Calculated properties

| Compound | Space group | Method | ν (Hill average) | Polycrystalline longitudinal sound velocity [km s⁻¹] | Transverse wave speed c_T in a polycrystalline solid [km s⁻¹] | θ_D^el [K] | expt. |
|---|---|---|---|---|---|---|---|
| fluorite-type CoSi2 | Fm-3m | PBEsol | 0.317 | 7.731 | 4.005 | 575.2 | Debye temperature = 520 K (calorimetric, low-temperature specific heat) |